[r2SCAN meta-GGA] hexagonal YZnGe(10-14) slab in P63/mmc: surface energy per unit area = 1.19 J/m^2
[r2SCAN+rVV10] hexagonal CsNdS2(10-10) slab in P63/mmc: surface energy per unit area = 0.58 J/m^2
[r2SCAN meta-GGA] ThRu2Ge2 in I4/mmm, (103) surface: surface energy per unit area = 1.54 J/m^2
[r2SCAN meta-GGA] tetragonal Ni6Cd2CN(201) slab in P4/mmm, NSP calculation: surface energy per unit area = 1.75 J/m^2